{"compound": "Mn5Ga2Al", "space_group": "I4/mmm", "system": "(114) surface", "method": "r2SCAN", "work function [eV]": 4.52}
{"compound": "zirconium tantalum boride (ZrTa2B4)", "space_group": "Immm", "system": "(017) surface plane", "method": "r2SCAN", "work function [eV]": 4.15}
{"compound": "C40 Si2Ta", "space_group": "P6_222", "system": "(10-13) surface plane", "method": "r2SCAN", "work function [eV]": 4.73, "measured": "Si2Ta (P6222): work function 4.71 eV (298 K)"}
{"compound": "calcium zinc germanide (Ca3Zn2Ge3)", "space_group": "Cmcm", "system": "(010) surface plane", "method": "r2SCAN", "work function [eV]": 3.07}
{"compound": "Ti-Ru-Al compound Ti5Ru6Al", "space_group": "Immm", "system": "(121) surface plane", "method": "r2SCAN", "work function [eV]": 3.99}
{"compound": "TbPt2CuGa2", "space_group": "Cmmm", "system": "(201) surface", "method": "r2SCAN", "work function [eV]": 4.29}
{"compound": "thulium platinum silicide (TmPt2Si)", "space_group": "Pnma", "system": "(110) surface plane", "method": "r2SCAN", "work function [eV]": 4.29}
{"compound": "PSY2", "space_group": "R-3m", "system": "(10-17) surface plane", "method": "r2SCAN", "work function [eV]": 3.25}
{"compound": "AsGeHf", "space_group": "P4/nmm", "system": "(001) surface plane", "method": "r2SCAN", "work function [eV]": 5.13}
{"compound": "Hf-Rh-Ga compound Hf2Rh5Ga", "space_group": "Pbam", "system": "(201) surface plane", "method": "r2SCAN", "work function [eV]": 4.54}
{"compound": "L10 PtZn", "space_group": "P4/mmm", "system": "(100) surface plane", "method": "r2SCAN+rVV10", "work function [eV]": 4.41}
{"compound": "CePt2In6Sn", "space_group": "I4/mmm", "system": "(103) surface", "method": "RPBE", "work function [eV]": 3.36}